Relaxed structures from a DFT study of interstitial O near the interface of Al2O3 on GaN(0001)

They can include metastable forms and reference structures, such as a clean host or a free molecule. Learned potentials proposed many of the starting structures, and made any amorphous part.

A periodic cell (Al52Ga75H4N75O80, charge -1, net moment 1 μB), relaxed in r2SCAN:
286
Lattice="11.4785 0 0 -0.4415 11.47 0 -0.3313 -0.3754 23.6772" pbc="T T T"
N 5.613 3.25 0.009
N 2.551 4.016 0.033
N 0.804 10.104 0.015
N 8.761 2.461 0.144
N 7.895 5.501 0.093
N 6.556 0.184 0.244
N 0.353 1.702 0.193
N 10.991 4.789 0.169
N 4.745 6.294 0.223
N 1.703 7.078 0.246
N 10.074 7.832 0.247
N 6.981 8.566 0.165
N 3.922 9.395 0.183
N 9.18 10.9 0.27
Ga 5.179 1.499 0.667
Ga 2.178 2.216 0.679
Ga 7.371 3.742 0.697
Ga 4.332 4.479 0.747
Ga 2.558 10.654 0.712
Ga 10.491 3.012 0.79
Ga 1.268 5.253 0.797
Ga 9.605 6.019 0.813
Ga 6.573 6.759 0.779
Ga 3.492 7.611 0.828
Ga 0.355 8.372 0.807
Ga 5.686 9.839 0.827
Ga 10.984 11.347 0.787
Ga 8.319 0.732 0.854
Ga 8.713 9.086 0.858
N 5.197 1.446 2.672
N 2.125 2.214 2.662
N 10.518 2.977 2.74
N 7.412 3.732 2.701
N 4.317 4.497 2.721
N 1.251 5.272 2.743
N 6.545 6.794 2.746
N 2.55 10.636 2.694
N 10.967 11.382 2.736
N 8.303 0.693 2.786
N 9.633 6.026 2.766
N 3.445 7.582 2.767
N 0.366 8.339 2.754
N 8.743 9.095 2.794
N 5.662 9.862 2.769
Ga 3.442 0.946 3.334
Ga 5.65 3.221 3.334
Ga 6.52 0.191 3.369
Ga 0.371 1.701 3.357
Ga 8.74 2.485 3.379
Ga 2.563 3.982 3.362
Ga 10.963 4.758 3.386
Ga 7.856 5.506 3.364
Ga 4.772 6.283 3.352
Ga 1.684 7.056 3.39
Ga 10.075 7.814 3.389
Ga 6.974 8.575 3.4
Ga 3.879 9.374 3.369
Ga 0.81 10.119 3.39
Ga 9.195 10.884 3.394
N 6.528 0.181 5.324
N 3.429 0.937 5.302
N 0.356 1.689 5.32
N 8.749 2.466 5.339
N 5.649 3.225 5.302
N 2.545 3.982 5.322
N 10.954 4.748 5.342
N 7.858 5.517 5.321
N 4.764 6.292 5.312
N 1.67 7.043 5.341
N 10.072 7.81 5.342
N 6.977 8.588 5.348
N 3.874 9.359 5.324
N 0.791 10.105 5.341
N 9.193 10.877 5.347
Ga 5.192 1.446 5.946
Ga 4.319 4.502 5.925
Ga -0.082 -0.088 5.994
Ga 8.299 0.676 5.966
Ga 2.109 2.201 5.976
Ga 10.519 2.962 5.979
Ga 7.414 3.737 5.955
Ga 1.233 5.261 5.989
Ga 9.622 6.024 5.966
Ga 6.535 6.795 5.95
Ga 3.439 7.568 5.951
Ga 0.353 8.32 5.989
Ga 8.753 9.089 5.98
Ga 5.642 9.867 5.958
Ga 2.55 10.628 5.971
N 8.3 0.658 7.926
N 5.177 1.442 7.897
N 2.092 2.196 7.938
N 10.522 2.946 7.941
N 7.416 3.734 7.91
N 4.308 4.509 7.869
N 9.615 6.017 7.915
N 6.538 6.807 7.896
N 3.43 7.567 7.902
N 0.351 8.304 7.942
N 8.764 9.08 7.933
N 5.634 9.872 7.908
N 2.533 10.619 7.92
N -0.081 -0.107 7.956
N 1.22 5.257 7.958
Ga 6.515 0.191 8.548
Ga 8.744 2.446 8.539
Ga 5.626 3.233 8.495
Ga 4.767 6.292 8.501
Ga 6.976 8.605 8.528
Ga 3.865 9.354 8.544
Ga 3.417 0.923 8.574
Ga 0.343 1.659 8.634
Ga 2.567 3.976 8.551
Ga 10.911 4.744 8.584
Ga 7.85 5.532 8.555
Ga 1.683 7.048 8.585
Ga 10.07 7.781 8.597
Ga 0.79 10.073 8.612
Ga 9.192 10.86 8.597
N 5.612 3.253 10.418
N 4.773 6.305 10.426
N 6.49 0.232 10.505
N 3.386 0.915 10.522
N 8.741 2.449 10.489
N 2.588 3.97 10.511
N 10.883 4.732 10.548
N 7.825 5.541 10.511
N 10.073 7.744 10.542
N 6.974 8.648 10.458
N 3.851 9.365 10.483
N 0.326 1.615 10.626
N 1.706 7.019 10.565
N 0.795 10.006 10.569
N 9.202 10.849 10.567
Ga 7.379 3.733 10.999
Ga 1.22 5.213 11.038
Ga 5.14 1.505 11.127
Ga 4.358 4.549 11.094
Ga 6.505 6.854 11.086
Ga 3.492 7.58 11.116
Ga 8.749 9.056 11.148
Ga 5.626 9.903 11.082
Ga 8.278 0.659 11.165
Ga 2.106 2.202 11.194
Ga 10.482 2.931 11.166
Ga 2.527 10.601 11.194
Ga 9.555 6.01 11.294
Ga 0.344 8.222 11.26
Ga -0.512 11.246 11.308
O 7.268 3.416 12.81
O 4.815 1.857 12.902
O 1.053 5.051 12.865
O 6.537 7.313 12.856
O 3.894 7.522 12.914
O 5.342 10.016 12.89
O 1.793 2.458 13.007
O 4.707 4.744 12.962
O 8.987 8.825 12.955
O 10.362 3.064 13.093
O 9.12 6.053 13.135
O 0.238 7.837 13.143
O -0.289 10.643 13.092
O 2.511 10.807 13.067
H 8.478 0.725 13.479
Al 5.557 3.252 13.72
Al 8.661 3.053 13.849
Al 8.054 7.488 13.778
Al 0.474 3.653 13.869
Al 5.315 8.392 13.874
Al 4.116 10.905 13.92
Al 4.053 6.103 13.957
Al 0.821 6.385 14.003
Al 10.519 9.118 14.046
Al 1.099 11.04 14.335
O 8.646 1.212 14.355
Al 2.774 2.297 14.476
O 2.437 6.192 14.769
O 6.915 8.634 14.861
O 4.199 9.442 14.941
O 5.454 0.482 15.018
O 4.121 3.37 14.983
O -0.219 5.236 14.973
Al 9.475 5.728 14.951
O 6.795 2.92 15.097
O 9.774 7.651 15.053
O 9.376 10.248 15.139
O 0.386 0.725 15.162
O 2.994 0.661 15.191
O 8.992 4.029 15.211
O 5.078 6.843 15.16
Al 10.146 0.466 15.312
O 1.376 3.065 15.331
O 7.615 6.075 15.331
O 0.676 9.543 15.256
Al 6.893 1.199 15.614
Al 7.865 9.726 15.869
Al 7.418 4.318 16.204
Al 6.57 7.261 16.335
O 7.72 -0.214 16.479
Al 4.388 0.857 16.526
Al 2.416 6.538 16.501
O 10.107 1.588 16.63
Al 0.534 1.975 16.57
Al 4.068 9.231 16.638
Al 4.155 3.874 16.684
O 0.702 6.771 16.848
Al 9.656 7.788 16.865
O 2.654 8.232 16.856
Al 0.959 8.951 16.919
O 9.641 6.011 16.973
O 8.058 8.451 17.03
O 5.784 4.311 17.105
Al -0.22 5.261 17.099
O 6.06 1.468 17.201
O 5.391 8.316 17.319
O 3.691 2.324 17.383
O -0.066 3.516 17.398
O 3.105 5.181 17.379
O 10.745 8.983 17.51
O 3.928 10.795 17.46
O 8.398 3.981 17.728
O 6.9 6.319 17.894
O 1.279 1.291 18.013
Al 9.522 2.633 17.956
Al 7.14 0.464 18.073
O 1.567 9.841 18.48
Al 8.507 5.816 18.557
O 8.49 1.298 18.716
Al 6.002 4.84 18.862
O -0.287 5.153 19.023
Al 5.207 7.682 18.954
Al 1.486 -0.021 19.149
Al 3.552 2.41 19.164
O 9.618 7.289 19.169
Al 10.189 9.301 19.2
O 5.89 10.897 19.238
Al 0.392 3.476 19.284
O 4.644 6.048 19.323
Al 4.082 10.664 19.335
O 10.534 2.309 19.444
O 2.228 3.655 19.391
Al 2.952 5.376 19.371
O 1.764 6.73 19.439
O 3.825 8.83 19.443
O 8.62 10.215 19.366
O -0.67 11.024 19.404
O 3.386 0.638 19.582
Al 9.853 0.597 19.65
O 4.991 3.403 19.643
Al 2.018 8.486 19.654
Al -0.162 6.72 19.801
O 7.511 5.075 19.888
Al 7.063 9.794 19.913
O 6.499 8.187 19.993
O 0.137 8.523 20.102
O 1.6 -0.251 21.13
O 0.537 3.654 21.263
O 3.055 5.195 21.302
O 4.002 10.66 21.318
O 9.347 0.675 21.408
O 6.757 2.086 21.398
O 3.48 2.342 21.446
Al 5.329 3.045 21.519
O 10.757 6.238 21.49
O 2.067 8.688 21.478
Al 3.188 0.485 21.632
O 9.007 3.844 21.656
O 5.789 4.809 21.735
Al 7.59 5.112 21.694
O 10.004 9.259 21.703
Al 0.491 9.616 21.725
O 7.221 9.823 21.683
Al 2.252 3.68 21.794
O 7.999 6.92 21.759
O 4.845 7.656 21.788
Al 8.375 2.149 21.927
Al 6.637 8.095 21.888
Al 10.631 4.486 21.981
Al 4.476 5.93 22.038
Al 3.698 9.031 21.988
Al 9.628 7.499 22.077
Al 8.779 10.508 22.119
H -0.012 1.305 22.848
H 6.266 -0.22 22.9
H 1.39 6.727 22.903
N 3.111 0.546 23.623

A periodic cell (Al52Ga75H4N75O80, charge -1, net moment 1 μB), relaxed in r2SCAN:
286
Lattice="11.4785 0 0 -0.4415 11.47 0 -0.3313 -0.3754 23.6772" pbc="T T T"
N 5.61 3.255 0.009
N 2.549 4.021 0.042
N 0.802 10.109 0.022
N 8.761 2.463 0.142
N 7.894 5.503 0.091
N 6.553 0.186 0.241
N 0.351 1.704 0.193
N 10.99 4.793 0.165
N 4.745 6.297 0.219
N 1.701 7.081 0.247
N 6.978 8.566 0.161
N 3.918 9.395 0.181
N 10.072 7.833 0.251
N 9.175 10.901 0.268
Ga 5.177 1.501 0.67
Ga 2.175 2.219 0.684
Ga 7.372 3.743 0.697
Ga 2.556 10.656 0.717
Ga 10.49 3.016 0.79
Ga 4.328 4.485 0.752
Ga 1.264 5.257 0.801
Ga 9.604 6.02 0.815
Ga 6.572 6.761 0.78
Ga 3.489 7.612 0.828
Ga 0.353 8.375 0.811
Ga 5.683 9.84 0.823
Ga 10.979 11.351 0.787
Ga 8.317 0.734 0.852
Ga 8.71 9.088 0.858
N 5.195 1.448 2.671
N 2.123 2.216 2.664
N 10.516 2.979 2.739
N 7.41 3.734 2.699
N 4.315 4.499 2.722
N 1.248 5.274 2.746
N 6.543 6.794 2.745
N 2.549 10.637 2.696
N 10.964 11.383 2.736
N 8.301 0.694 2.783
N 9.631 6.026 2.766
N 3.443 7.581 2.766
N 0.364 8.34 2.756
N 8.74 9.095 2.793
N 5.66 9.863 2.765
Ga 3.44 0.947 3.336
Ga 5.649 3.223 3.336
Ga 6.518 0.191 3.368
Ga 0.368 1.702 3.359
Ga 8.738 2.486 3.379
Ga 2.561 3.983 3.365
Ga 10.96 4.759 3.39
Ga 7.854 5.506 3.367
Ga 4.771 6.284 3.356
Ga 1.681 7.056 3.394
Ga 10.072 7.814 3.391
Ga 6.971 8.576 3.4
Ga 3.877 9.374 3.37
Ga 0.807 10.12 3.392
Ga 9.191 10.885 3.393
N 6.524 0.181 5.32
N 3.426 0.937 5.3
N 0.353 1.689 5.319
N 8.746 2.467 5.335
N 5.647 3.226 5.3
N 2.543 3.982 5.324
N 10.951 4.749 5.344
N 7.856 5.516 5.321
N 4.763 6.292 5.314
N 1.668 7.043 5.342
N 10.069 7.808 5.342
N 6.974 8.587 5.346
N 3.871 9.358 5.323
N 0.789 10.103 5.34
N 9.19 10.876 5.344
Ga 5.189 1.447 5.947
Ga 4.318 4.501 5.931
Ga -0.085 -0.088 5.994
Ga 8.295 0.676 5.966
Ga 2.107 2.201 5.979
Ga 10.515 2.962 5.982
Ga 7.412 3.736 5.959
Ga 1.23 5.261 5.995
Ga 9.618 6.023 5.973
Ga 6.534 6.795 5.955
Ga 3.436 7.567 5.955
Ga 0.35 8.319 5.993
Ga 8.749 9.088 5.981
Ga 5.639 9.867 5.96
Ga 2.548 10.628 5.973
N -0.08 -0.11 7.948
N 8.297 0.655 7.918
N 5.174 1.443 7.891
N 2.091 2.194 7.937
N 10.52 2.943 7.939
N 7.415 3.731 7.908
N 4.309 4.506 7.873
N 9.611 6.013 7.92
N 6.538 6.805 7.899
N 3.426 7.565 7.904
N 0.349 8.3 7.943
N 8.761 9.075 7.928
N 5.631 9.869 7.905
N 2.532 10.618 7.918
N 1.218 5.254 7.96
Ga 8.741 2.439 8.546
Ga 5.629 3.229 8.505
Ga 4.766 6.292 8.505
Ga 6.974 8.604 8.533
Ga 3.863 9.352 8.548
Ga 6.51 0.19 8.55
Ga 3.418 0.921 8.577
Ga 0.341 1.656 8.635
Ga 2.567 3.974 8.555
Ga 10.908 4.738 8.591
Ga 7.846 5.524 8.566
Ga 1.679 7.045 8.594
Ga 10.067 7.779 8.602
Ga 0.789 10.07 8.615
Ga 9.191 10.857 8.594
N 5.617 3.248 10.427
N 4.772 6.306 10.426
N 6.481 0.234 10.489
N 3.387 0.911 10.521
N 8.742 2.433 10.48
N 2.589 3.968 10.512
N 7.819 5.529 10.521
N 10.07 7.742 10.544
N 6.971 8.648 10.46
N 3.847 9.363 10.483
N 9.203 10.846 10.539
N 0.326 1.61 10.62
N 10.879 4.725 10.552
N 1.701 7.014 10.571
N 0.796 10.001 10.567
Ga 7.389 3.712 11.03
Ga 1.215 5.206 11.044
Ga 5.138 1.503 11.143
Ga 4.362 4.547 11.094
Ga 6.503 6.853 11.094
Ga 3.489 7.581 11.12
Ga 8.748 9.068 11.148
Ga 5.622 9.914 11.084
Ga 8.271 0.65 11.173
Ga 2.104 2.196 11.192
Ga 10.474 2.917 11.173
Ga 2.525 10.6 11.204
Ga 9.55 6.007 11.295
Ga 0.339 8.222 11.274
Ga -0.523 11.24 11.302
H 8.288 0.553 12.704
O 7.289 3.357 12.831
O 4.767 1.888 12.914
O 4.732 4.762 12.949
O 1.047 5.033 12.869
O 6.535 7.326 12.86
O 3.892 7.525 12.918
O 5.316 10.024 12.887
O 1.797 2.446 13.002
O 8.987 8.839 12.955
O 10.375 3.017 13.094
O 9.118 6.072 13.129
O -0.285 10.628 13.075
O 2.509 10.822 13.071
O 0.232 7.828 13.151
Al 5.566 3.269 13.727
Al 8.061 7.506 13.774
Al 8.682 2.925 13.885
Al 0.482 3.613 13.862
Al 5.306 8.412 13.867
Al 4.115 10.942 13.943
Al 4.055 6.1 13.955
Al 0.816 6.372 14.001
Al 10.505 9.139 14.061
Al 1.078 11.059 14.319
Al 2.804 2.306 14.458
O 8.615 1.321 14.679
O 2.435 6.197 14.764
Al 9.466 5.716 14.927
O 6.91 8.627 14.87
O 5.512 0.504 15.015
O 4.094 3.442 14.976
O -0.219 5.226 14.98
O 4.209 9.462 14.953
O 0.36 0.74 15.138
O 6.694 2.988 15.136
O 9.757 7.651 15.06
O 3.039 0.674 15.185
O 8.986 4.026 15.179
O 5.066 6.841 15.169
O 0.68 9.561 15.25
O 9.385 10.251 15.167
Al 10.085 0.501 15.347
O 1.395 3.053 15.328
O 7.6 6.063 15.333
Al 7.006 1.207 15.577
Al 7.876 9.713 15.884
Al 7.438 4.305 16.17
Al 6.558 7.272 16.304
Al 4.471 0.88 16.513
Al 2.421 6.559 16.492
Al 0.559 1.953 16.572
Al 4.078 9.248 16.647
O 7.244 11.176 16.553
Al 4.157 3.913 16.673
O 10.224 1.48 16.794
O 0.709 6.766 16.849
O 9.646 5.979 16.945
Al 9.653 7.76 16.887
O 2.654 8.253 16.858
Al 0.96 8.974 16.904
Al -0.206 5.243 17.042
O 8.042 8.407 17.037
O 6.121 1.5 17.189
O 5.805 4.35 17.161
O 5.372 8.285 17.34
O 3.743 2.348 17.378
O -0.026 3.515 17.394
O 3.122 5.212 17.386
O 10.746 8.983 17.491
O 3.958 10.817 17.471
O 8.419 3.957 17.718
O 6.915 6.263 17.855
O 1.357 1.315 18.03
Al 9.536 2.605 17.977
Al 7.147 0.461 18.08
Al 8.566 5.732 18.527
O 1.564 9.851 18.478
O 8.48 1.306 18.76
Al 5.988 4.818 18.944
O -0.323 5.146 19.016
Al 5.147 7.711 18.987
O 9.619 7.271 19.11
Al 1.508 -0.014 19.163
Al 3.544 2.415 19.152
Al 10.209 9.326 19.169
Al 0.396 3.49 19.275
O 4.646 6.055 19.346
Al 4.095 10.685 19.347
O 5.899 10.898 19.263
O 2.233 3.67 19.382
Al 2.944 5.386 19.373
O 1.754 6.735 19.441
O 8.641 10.209 19.375
O -0.653 11.044 19.387
O 10.551 2.315 19.467
O 3.802 8.852 19.462
O 3.398 0.65 19.598
Al 9.863 0.601 19.651
O 4.986 3.396 19.668
Al 1.993 8.495 19.654
Al -0.179 6.719 19.777
O 7.529 5.079 19.884
Al 7.077 9.776 19.893
O 6.499 8.167 19.969
O 0.121 8.526 20.09
O 1.602 -0.248 21.134
O 0.546 3.672 21.264
O 3.054 5.201 21.305
O 4 10.667 21.332
O 9.354 0.673 21.413
O 6.756 2.094 21.411
O 3.472 2.348 21.467
Al 5.321 3.04 21.548
O 10.748 6.246 21.477
O 2.052 8.69 21.48
Al 3.187 0.493 21.643
O 9.01 3.846 21.655
O 5.794 4.817 21.721
Al 7.6 5.114 21.701
O 10.014 9.262 21.72
Al 0.483 9.621 21.735
O 7.228 9.807 21.667
Al 2.252 3.688 21.806
O 8.003 6.923 21.753
O 4.841 7.664 21.778
Al 8.38 2.148 21.924
Al 6.637 8.093 21.884
Al 10.634 4.494 21.975
Al 4.477 5.935 22.035
Al 3.687 9.036 21.987
Al 9.631 7.504 22.083
Al 8.779 10.505 22.115
H -0.013 1.308 22.848
H 6.26 -0.216 22.897
H 1.387 6.729 22.903
N 3.109 0.549 23.63

A periodic cell (Al52Ga75H4N75O80), relaxed in r2SCAN:
286
Lattice="11.4785 0 0 -0.4415 11.47 0 -0.3313 -0.3754 23.6772" pbc="T T T"
N 0.804 10.09 0.003
N 8.748 2.444 0.149
N 2.553 4.007 0.064
N 7.865 5.475 0.107
N 10.05 7.83 0.096
N 0.359 1.69 0.192
N 10.974 4.764 0.182
N 4.739 6.278 0.223
N 1.698 7.059 0.238
N 6.973 8.55 0.17
N 3.929 9.383 0.186
N 6.556 0.16 0.26
N 9.188 10.892 0.258
N 5.637 3.216 0.414
Ga 5.161 1.411 0.73
Ga 2.179 2.201 0.694
Ga 0.313 8.343 0.74
Ga 2.551 10.627 0.709
Ga 10.49 2.99 0.79
Ga 7.433 3.736 0.772
Ga 4.293 4.504 0.799
Ga 1.249 5.244 0.8
Ga 9.601 6.047 0.756
Ga 6.563 6.752 0.782
Ga 3.479 7.605 0.817
Ga 8.73 9.06 0.804
Ga 5.69 9.813 0.837
Ga 10.988 11.332 0.775
Ga 8.324 0.706 0.854
N 5.193 1.42 2.727
N 2.125 2.202 2.674
N 10.516 2.961 2.74
N 1.242 5.26 2.745
N 9.628 6.028 2.731
N 0.353 8.324 2.709
N 2.547 10.621 2.692
N 10.97 11.371 2.726
N 8.305 0.678 2.787
N 7.428 3.726 2.764
N 4.307 4.496 2.772
N 6.539 6.783 2.751
N 3.439 7.572 2.76
N 8.747 9.08 2.759
N 5.661 9.849 2.777
Ga 6.534 0.164 3.385
Ga 3.422 0.923 3.354
Ga 0.369 1.685 3.359
Ga 8.758 2.458 3.397
Ga 5.647 3.21 3.35
Ga 2.541 3.971 3.379
Ga 10.949 4.753 3.371
Ga 7.868 5.518 3.371
Ga 4.767 6.292 3.368
Ga 1.67 7.05 3.373
Ga 10.075 7.807 3.372
Ga 6.985 8.567 3.387
Ga 3.875 9.361 3.367
Ga 0.802 10.095 3.37
Ga 9.201 10.862 3.377
N 6.529 0.171 5.331
N 3.425 0.926 5.312
N 0.356 1.68 5.318
N 8.751 2.455 5.347
N 5.648 3.217 5.313
N 2.541 3.974 5.332
N 10.948 4.742 5.331
N 7.86 5.512 5.324
N 4.762 6.286 5.321
N 1.664 7.037 5.327
N 10.07 7.801 5.328
N 6.98 8.581 5.336
N 3.871 9.35 5.32
N 0.789 10.092 5.325
N 9.194 10.865 5.332
Ga 4.314 4.495 5.934
Ga 6.535 6.793 5.949
Ga 8.305 0.662 5.966
Ga 5.189 1.434 5.951
Ga 2.104 2.191 5.987
Ga 10.524 2.957 5.981
Ga 7.416 3.73 5.956
Ga 1.226 5.258 5.988
Ga 9.626 6.02 5.968
Ga 3.427 7.561 5.95
Ga 0.349 8.312 5.984
Ga 8.754 9.081 5.972
Ga 5.64 9.851 5.954
Ga 2.542 10.613 5.972
Ga -0.523 11.371 5.987
N -0.075 -0.113 7.943
N 8.302 0.649 7.915
N 5.176 1.433 7.893
N 2.093 2.19 7.942
N 10.526 2.939 7.937
N 7.42 3.724 7.902
N 4.309 4.501 7.873
N 9.616 6.009 7.914
N 6.539 6.802 7.889
N 3.423 7.559 7.895
N 0.352 8.296 7.934
N 8.765 9.074 7.921
N 5.633 9.861 7.898
N 2.53 10.611 7.916
N 1.219 5.25 7.954
Ga 6.517 0.18 8.544
Ga 8.749 2.434 8.54
Ga 5.633 3.223 8.497
Ga 4.766 6.29 8.497
Ga 6.98 8.6 8.525
Ga 3.863 9.345 8.542
Ga 3.418 0.914 8.58
Ga 0.344 1.651 8.643
Ga 2.566 3.971 8.561
Ga 10.914 4.734 8.589
Ga 7.848 5.522 8.553
Ga 1.679 7.039 8.591
Ga 10.072 7.778 8.593
Ga 0.787 10.066 8.616
Ga 9.2 10.855 8.593
N 5.624 3.246 10.412
N 4.775 6.309 10.412
N 6.976 8.649 10.45
N 6.49 0.227 10.479
N 3.389 0.908 10.52
N 8.75 2.428 10.471
N 2.591 3.967 10.518
N 10.882 4.724 10.548
N 7.817 5.531 10.499
N 10.073 7.747 10.532
N 3.848 9.357 10.471
N 9.211 10.855 10.539
N 0.333 1.612 10.628
N 1.702 7.01 10.566
N 0.79 10 10.568
Ga 7.397 3.714 11.011
Ga 5.147 1.496 11.127
Ga 4.37 4.548 11.082
Ga 1.216 5.205 11.058
Ga 6.502 6.851 11.088
Ga 3.489 7.577 11.121
Ga 8.753 9.075 11.135
Ga 5.62 9.906 11.081
Ga 8.273 0.652 11.17
Ga 2.111 2.195 11.209
Ga 10.477 2.918 11.182
Ga 2.523 10.591 11.2
Ga 9.548 6.011 11.262
Ga 0.342 8.218 11.27
Ga -0.515 11.246 11.319
H 8.276 0.557 12.706
O 7.314 3.368 12.805
O 6.535 7.348 12.844
O 4.803 1.876 12.89
O 4.779 4.781 12.914
O 1.033 5.047 12.883
O 3.889 7.515 12.913
O 9.001 8.878 12.944
O 5.305 10.02 12.875
O 1.796 2.457 13.018
O 10.375 3.03 13.099
O 9.088 6.104 13.082
O 0.244 7.847 13.146
O -0.277 10.666 13.109
O 2.498 10.786 13.055
Al 5.588 3.271 13.693
Al 8.053 7.558 13.751
Al 8.673 2.925 13.903
Al 0.475 3.625 13.873
Al 5.294 8.417 13.874
Al 4.103 10.952 13.924
Al 4.074 6.09 13.951
Al 0.829 6.394 14.017
Al 10.524 9.161 14.049
Al 1.101 11.041 14.36
Al 2.796 2.316 14.483
O 8.675 1.319 14.695
Al 9.46 5.723 14.822
O 2.451 6.193 14.767
O 6.921 8.656 14.849
O 4.102 3.477 14.899
O 4.186 9.472 14.942
O 5.564 0.485 14.975
O -0.247 5.283 14.995
O 9.768 7.642 15.006
O 3.078 0.642 15.117
O 6.754 2.981 15.083
O 5.095 6.856 15.147
O 9.01 4.053 15.173
O 9.405 10.242 15.206
O 0.41 0.711 15.253
O 1.378 3.058 15.348
O 0.656 9.532 15.293
Al 10.122 0.496 15.414
O 7.657 6.097 15.372
Al 7.037 1.22 15.56
Al 7.848 9.757 15.875
Al 7.453 4.327 16.158
Al 6.578 7.287 16.327
Al 4.523 0.855 16.447
Al 2.436 6.539 16.5
O 7.713 -0.245 16.562
Al 0.562 2.002 16.636
Al 4.209 3.92 16.609
Al 4.061 9.259 16.64
O 0.723 6.785 16.849
Al 9.636 7.859 16.76
O 10.252 1.494 16.862
O 2.666 8.234 16.877
O 5.816 4.411 17.031
O 8.049 8.468 17.03
Al 0.943 8.899 16.952
Al -0.265 5.321 17.145
O 6.116 1.523 17.152
O 3.702 2.321 17.153
O 9.635 6.163 17.205
O 5.398 8.352 17.294
O -0.048 3.57 17.429
O 3.143 5.181 17.369
O 3.957 10.837 17.453
O 10.734 8.884 17.627
O 8.411 4.017 17.703
Al 9.507 2.66 17.998
O 6.86 6.417 17.976
Al 7.135 0.505 18.076
O 1.479 1.427 18.159
O 1.581 9.854 18.485
Al 8.475 5.901 18.655
O 8.446 1.364 18.778
Al 3.151 2.28 18.804
Al 5.965 4.888 18.776
Al 5.276 7.679 18.917
O -0.316 5.201 19.076
Al 1.503 -0.045 19.217
Al 0.347 3.536 19.332
O 4.648 6.077 19.343
Al 10.181 9.299 19.317
Al 4.104 10.684 19.329
O 5.894 10.959 19.271
O 4.83 3.43 19.4
O 2.167 3.681 19.362
Al 2.986 5.347 19.354
O 3.866 8.851 19.436
O 8.62 10.263 19.398
O -0.659 11.06 19.383
O 10.527 2.341 19.482
O 1.802 6.724 19.451
Al 9.839 0.616 19.641
O 3.413 0.66 19.608
O 9.559 7.331 19.654
Al 2.074 8.486 19.651
O 7.433 5.021 19.886
Al -0.077 6.72 19.897
Al 7.056 9.844 19.938
O 6.504 8.231 20.008
O 0.206 8.534 20.131
O 1.631 -0.245 21.145
Al 5.236 3.047 21.081
O 0.548 3.624 21.3
O 3.043 5.171 21.293
O 4.032 10.668 21.337
O 9.303 0.696 21.408
O 6.652 2.131 21.459
O 2.109 8.69 21.484
Al 3.236 0.504 21.639
O 3.555 2.365 21.56
O 10.856 6.191 21.566
O 10.01 9.304 21.621
O 8.977 3.834 21.663
O 5.707 4.68 21.738
Al 7.52 5.046 21.7
Al 0.525 9.604 21.728
O 7.221 9.82 21.712
Al 2.27 3.663 21.824
O 7.906 6.839 21.779
Al 9.578 7.461 21.796
O 4.846 7.625 21.799
Al 8.319 2.148 21.925
Al 6.622 8.086 21.887
Al 10.628 4.457 22
Al 4.459 5.899 22.028
Al 3.73 9.03 21.987
Al 8.785 10.518 22.105
H 0.001 1.304 22.847
H 6.242 -0.242 22.915
H 1.38 6.683 22.894
N 3.115 0.531 23.645
